DFT results

PBEsol ΔSCF on r²SCAN+rVV10 geometries predicts that a C atom (in C2H5Zn; bonded to 3 H and C) of the adsorbed product of the step ZnEt2 → ZnEt* + Et* on Mo(110) (clean surface) (coverage 0.89 per nm²) (remark: not checked against measurements; the product may have lower forms; a charge-transfer final state, so the main line may lie higher) has a ΔBE (C 1s, adsorbate-free surface WF added) vs. C bonded to 3 H and C in DEZn gas of -1.35 eV.

ωB97M-V without VV10//ωB97X-D3(BJ) gives gaseous BH (name: boron monohydride) (remark: not checked against measurements) a static isotropic electronic polarizability α_iso of 3.45 Å^3.

HSE06 on r²SCAN geometries gives an O atom (bonded to 2 In and 1 Ga; 1.64 Å from the defect) at interstitial H (charge -1; as a hydroxyl; nearest metals Ga at 2.5 Å, In at 2.6 Å, In at 2.9 Å, Ga at 2.9 Å and In at 3.0 Å) in amorphous InGaZnO₄ with a low mass density of 5.24 g cm⁻³ (remark: such values missed their lab check; a learned potential made the glass; metals trap two of the electrons, and in HSE06 such forms are almost never as stable as charge +1; includes a lasting rearrangement of the glass; the sign means little, as η is near 1) a ¹⁷O quadrupolar coupling constant C_Q of 2.92 MHz.

ωB97M-V/C-PCM//B3LYP-D4 gives the aqueous oxidation of the Ge-Si bond of Ge(OH)3-SiH3 (a cluster model of SiGe) by peracetic acid (3 further explicit waters, etchant at 1 mol/L, multistep oxidation) (remark: this method missed its lab check; in ωB97M-V/SMD it lies below a neighboring minimum, so is no barrier from that side) a G(TS3, Ge-Si breaking) − ΣG(isolated reactants) at 25 °C of 66.5 kJ/mol.

a mean-field microkinetic model on rev-vdW-DF2 (worse than guessing on published processes) gives the Ni(tmeda)Cl₂/purge/SiH₂Cl₂/purge thermal ALD cycle for NiSi on NiSi(111) (Ni/Si termination) (doses: 10 Pa for 2 s then 100 Pa for 10 s, with 5 s purges, tmeda: tetramethylethylenediamine) (remark: this model missed its lab check; growth from the precursor alone may be false; the model has no sink for the precursor's carbon, so any that stays limits growth; some by-products' volatility is assumed; no growth of NiSi; that may be false, as this functional puts deposition too far uphill) a net Ni gain per ALD cycle at a substrate temperature of 100 °C of 0.00 atoms/nm² and a net Si gain per ALD cycle at a substrate temperature of 100 °C of 0.00 atoms/nm².

HSE06 gives an Al dopant on a Si site paired with a F dopant on an O site in α-quartz SiO₂ (charge +1, spin 1/2, about C1 symmetry, nucleus: O with 2 Si at 1.60 to 1.62 Å, 5.03 Å from the atom with the most spin) (remark: HSE06, which gave the structure, may spread the hole too far) an a_iso(¹⁷O) of -4.45 MHz, a ¹⁷O anisotropic HFCC A_aniso (A∥ = A_iso + 2A_aniso) of -3.25 MHz, a CQ(¹⁷O) of -5.23 MHz, an asymmetry parameter of the electric-field-gradient (EFG) tensor of 0.29, a N↑ − N↓ in the atom's Voronoi cell of 0.018 electrons and an atomic s spin population ρs (PAW sphere) of 0.001 electrons.

rev-vdW-DF2//r²SCAN+rVV10 predicts that the reaction O-H* + MoO2Cl2 → O-MoO2Cl* + HCl on TiN(111), with a full layer of O in the places of the next N, and H on one O in three (0.93 nm² cell) (remark: not checked against measurements) has a ΔE_rxn (separated reactants → adsorbed products) of -0.69 eV, a net reaction energy with reactants and products at infinite separation of -0.23 eV and a desorption energy E_des of the gas-phase product of 0.47 eV.

rev-vdW-DF2 on r²SCAN+rVV10 geometries gives Ta (single atom) / free-standing pristine 1L InSe (remark: the same calculation in r2SCAN+rVV10 missed its lab check; the atom pulls one of the sheet's from its place) an ETS − E_free atom for penetration through the sheet of -3.75 eV.

DD-RSH-CAM predicts that a B dopant on an As site in zinc-blende AlAs (F4̄3m) (remark: a further charge may be stable) has a highest stable charge state of 0.00 e and a lowest stable charge state of -2 e.

HSE06 gives a C dopant on a Si site paired with H at an interstitial site in zinc-blende SiGe (an ordered alloy, charge 0, spin 1/2, about C3v symmetry, nucleus: Ge with 4 Si at 2.40 to 2.41 Å, 3.92 Å from the atom with the most spin, mean of 6 alike) (remark: the isotropic part lacks core polarization) an isotropic hyperfine coupling A_iso of the ⁷³Ge nucleus of -3.24 MHz and a b(⁷³Ge) (hyperfine tensor with A∥ = a + 2b) of -0.17 MHz.

LAK on r²SCAN geometries gives F-43m InAs containing 2.8×10²⁰ cm⁻³ of Ge_As defects (1.56% of As sites) (periodic array of neutral dopants, at the undoped r2SCAN+rVV10 lattice, no spin-orbit coupling) (remark: the same calculation in HSE06 missed its lab check) a shift of the absorption onset to higher energy on adding as many holes to the rigid bands of the undoped host of 0.239 eV, a rigid-band optical mass of the undoped host at the same hole density of 0.482 m0 and an unscreened plasmon energy of the undoped host at matched hole density in the rigid-band approximation (RBA) of 0.891 eV.

r²SCAN-D4//ωB97X-D3(BJ) gives gaseous Ti(NMe2)(OH) (name: (dimethylamido)(hydroxo)titanium) (remark: the singlet is spin-contaminated, so the true gap is probably about twice this) a ΔE(triplet → singlet) excluding zero-point energy of 0.37 eV.

PBEsol predicts that calcium- and zirconium-codoped wurtzite AlN, with 16.7% and 16.7% of cation sites occupied, respectively ((0001) film at -1% biaxial strain, one quasi-random Al32Ca8Zr8N48 cell) (remark: the same calculation in HSE06 missed its lab check) has a computed E_gap (counting any defect levels) of 1.60 eV.

HSE06-D3(BJ)//r²SCAN+rVV10 predicts that the reaction HfH2* + 2 F* → Hf vacancy + HfH2F2(g) at a top Hf atom (originally bonded to 5 F and 1 O) on amorphous HfO₂ surface with an F coverage of 6.7 nm⁻² (1.19 nm² cell) (remark: not checked against measurements; one patch of a glass that a learned potential made; the surface is metastable, as it has a lower form) has a ΔE_des of the etch product of 4.36 eV.

PBEsol gives the band of the O-H stretch of OH bonded to Ge (4 modes per cell) on Ge(100)-(2×1) with coadsorbed OH and H (one pair per dimer, all OH along one edge of the dimer row) (1.3 nm² cell) an intensity-weighted band centre (harmonic) of 3652 cm-1.

r²SCAN + a wind-force scattering model predicts that the jump of one solute Ga atom into a neighboring Ag vacancy in Ag (Fm-3m) (2.9 Å jump with fractional vector 0, 0.5, 0.5) (remark: this method missed its lab check) has a wind effective valence times resistivity, K, with the current parallel to the atomic jump (negative sign for a wind force along the electron flow) of -349 micro-ohm cm.

LAK ΔSCF on r²SCAN geometries gives an In atom (with a share of the trapped electrons; neighbours O at 2.11, 2.26 and 2.28 Å; nearest metal In at 3.06 Å; 1.67 Å from the defect) at an O vacancy (charge 0; the missing O was bonded to 4 In; nearest metals In at 1.7 Å, In at 2.2 Å, In at 2.3 Å, In at 2.6 Å and Zn at 3.1 Å) in amorphous In-Zn oxide (In:Zn = 1:1) (remark: not checked against measurements; a learned potential made the glass; includes a lasting rearrangement of the glass) an In 3d XPS binding energy shift vs. the mean over In atoms in the defect-free film of -0.04 eV.

a collision-limit estimate on PBE0-D3(BJ) with Lindemann falloff predicts that the gas-phase reaction Nb((CH3)3CN)(N(CH3)2)3 → Nb(CH3C(CH3)N)(N(CH3)2)3 + CH3 (remark: not checked against measurements) has a lg(k_upper / s⁻¹) at 300 °C, 100 Pa of N₂ of -4.6.

DD-PBE0 on r²SCAN+rVV10 geometries gives BaTiO₃ perovskite (2 Ta_Ti + 1 Ba vacancy per 8 f.u.) (lowest arrangement found, stress-free, space group Cm) (remark: not checked against measurements) a computed E_gap of 3.46 eV.

r²SCAN + Boltzmann transport with a constant mean free path predicts that monoclinic La₄B₄Cl₅ (C2/m) (r2SCAN structure, axes b < c < a) (remark: this method missed its lab check; may not be converged; so anisotropic that a polycrystal's value can lie far from the mean; numerically unsure, as it hardly conducts in one direction) has a low-field ordinary Hall constant at 295 K, averaged over field directions (positive if hole-like) of 162 ×10⁻¹⁰ m³/C.

PBEsol + a Boltzmann size-effect model predicts that cubic InPdLi₂ (F4̄3m) (averaged over orientations, single crystal with fully diffuse surfaces) (remark: not checked against measurements; its bulk resistivity comes from a calculation that missed its lab check) has a ρ_film (5 nm, 295 K) of 16.3 micro-ohm cm, a ρ_film (10 nm, 295 K) of 12.3 micro-ohm cm, a ρ_film (20 nm, 295 K) of 10.1 micro-ohm cm and a ρ_film (50 nm, 295 K) of 8.81 micro-ohm cm.

r²SCAN+rVV10 predicts that HfO₂ in the tetragonal P42/nmc structure with Sc replacing 12.5% of the cations, charge-balanced by vacancies on 3.12% of the O sites (clamped to the polar phase's (111) plane at 0% biaxial strain, in its own lowest orientation, one quasi-random Hf28Sc4O62 cell) (remark: not checked against measurements; the tetragonal cell is distorted, and is tetragonal only on average) has a pseudocubic lattice parameter, shortest axis of 5.061 Å, an intermediate pseudocubic lattice constant of 5.064 Å and a largest of the three pseudocubic cell lengths of 5.145 Å.

ωB97X-D3(BJ) predicts that the transition state of the gas-phase ligand exchange Pt(MeCp)(CH3)3 + AlH(CH3)2 → PtH(MeCp)(CH3)2 + Al(CH3)3 (singlet path, step 1 of 2) has an absolute frequency of the imaginary mode of 273 cm-1, an internuclear distance R(Pt–Al) of the additional bond between the two reactant fragments of 2.94 Å, a MBO(Pt–Al) for the additional bond between reactants 1 and 2 of 0.13 and a Hirshfeld group charge Q of the atoms originating from the first reactant of 0.18 e.

PW6B95-D3(BJ)//ωB97X-D3(BJ) predicts that the gas-phase reaction MoOF4 + cyclo[CH2SiH2CH2SiH2] → MoO(CH2SiH2CH2SiH2F)F3 (second reactant: a molecular model of a carbosilane ring of two Si; surface modeled: a low-k organosilicate) (remark: not checked against measurements) has a heat of reaction ΔH at 298 K of -115.2 kJ/mol.

r²SCAN+rVV10 predicts that a zero-bias junction of FE Hf₀.₅Zr₀.₅O₂(001) (Pca2_1) with Ta-terminated TaN(111) on both sides (8 cation planes thick, ordered alloy, rock-salt TaN strained to fit the film, abrupt single-domain model, polarization counted from cubic fluorite, polarized from bottom to top, with one O vacancy in the outermost layer at the bottom interface, one per 79 Å², neutral cell, planes counted from the interface that the polarization points away from) (remark: not checked against measurements; an electrode reconstructed) has a shift of the local bands in cation layer 1 caused by the defect, measured from the Fermi energy of 0.04 eV, a shift of the local bands in cation layer 2 caused by the defect, measured from the Fermi energy of -0.11 eV, a shift of the local bands in cation layer 3 caused by the defect, measured from the Fermi energy of -0.10 eV, a shift of the local bands in cation layer 4 caused by the defect, measured from the Fermi energy of -0.09 eV, a shift of the local bands in cation layer 5 caused by the defect, measured from the Fermi energy of -0.08 eV and a shift of the local bands in cation layer 6 caused by the defect, measured from the Fermi energy of -0.06 eV.

ωB97M-V//ωB97X-D3(BJ) predicts that the gas-phase dissociative electron attachment e⁻ + SnMe3Cl → SnMe3⁻ + Cl (remark: not checked against measurements) has a thermodynamic threshold energy at 0 K of 2.73 eV.

HSE06 on r²SCAN geometries gives an O atom (bonded to 2 In and 2 Zn; 3.66 Å from the defect) at an O vacancy (charge 0; the missing O was bonded to 3 In and 1 Zn; nearest metals In at 1.8 Å, Zn at 1.8 Å, In at 2.2 Å, In at 2.9 Å and Zn at 3.7 Å) in amorphous In-Ga-Zn-O (In:Ga:Zn = 1:1:2) (remark: such values missed their lab check; a learned potential made the glass) a ¹⁷O quadrupolar coupling constant C_Q of 2.25 MHz.

r²SCAN + transition-state theory with a kT/h prefactor predicts that a Si dangling bond (backed by two Ge and one Si) near the interface of HfO2/SiO2 on Si0.75Ge0.25(001) strained to Si (0.6 Å into the Si0.75Ge0.25 from interface 4, the lower (001) face of Si0.75Ge0.25 against SiO2, total charge -1, reaction: Si-H + H in a bond of the channel → bare Si + H2) (remark: one path at one site in one model; the bonds that change differ from those named; the same calculation in HSE06 missed its lab check) has a log10(kf/s⁻¹) with zero-point energy correction at 125 °C of 1.2, a log10(kf/s⁻¹) with zero-point energy correction at 400 °C of 6.2, a base-10 logarithm of the reverse rate constant (s⁻¹) including zero-point energy at 125 °C of 9.4 and a base-10 logarithm of the reverse rate constant (s⁻¹) including zero-point energy at 400 °C of 11.1.

B3LYP-D4/C-PCM predicts that Sn-O bond breaking by H₃PO₄(aq) in SnO₂ modeled as a Sn(OH)₃-OSn(OH)₃ cluster (3 further explicit waters, etchant at 1 mol/L, a path on which the metal first binds the new group) (remark: this method missed its lab check; rough, as its top isn't a saddle; the metal has fewer neighbors than in many solids, so may react far more easily than its film; the metal may hold too few waters; ωB97M-V's barriers on metals are below measured ones; forms with a further bridge, which can be much lower, were left out) has a ΔG(lower → upper point) at T = 25 °C using the barrier-determining pair from ωB97M-V of 37.7 kJ/mol.

TASK on r²SCAN geometries gives F-43m InAs containing 5.6×10²⁰ cm⁻³ of Ge_In defects (3.12% of In sites) (periodic array of neutral dopants, at the undoped r2SCAN+rVV10 lattice, no spin-orbit coupling) (remark: the same calculation in HSE06 missed its lab check; the sampled k-points may miss some valleys) an increase in the optical gap ΔEg,opt (undoped host, equal electron density in jellium) of 1.363 eV, an optical effective mass of the undoped host with the same number of electrons added in a jellium background of 0.261 m0 and an unscreened plasma energy ħω_p of the undoped host at the same electron density in jellium of 1.71 eV.

RPBE gives cubic Cu (Fm3̄m) (under a constant hydrostatic pressure of 8 GPa, in tension along [100], other stresses relaxed, stress and strain counted from the hydrostatic state) (remark: past the first instability in r2SCAN) a true tensile stress at 25% strain of 25.2 GPa, a true tensile stress at 27.5% strain of 26.7 GPa, a true tensile stress at 30% strain of 27.9 GPa, a true tensile stress at 32.5% strain of 28.8 GPa, a true tensile stress at 35% strain of 29.4 GPa and a true tensile stress at 37.5% strain of 29.7 GPa.

HSE06 gives O replacing N in the TiN(001) / a-ZrO₂ / TiN(001) stack with 5.2 O atoms per nm² in excess (in the electrode's outer plane at interface 1, at a site bonded to 5 Ti, 8.6×10¹³ per cm²) (remark: one site in one model; only its sign was checked against measurements) an electron barrier shift (positive for an increase in effective work function) of -0.02 eV.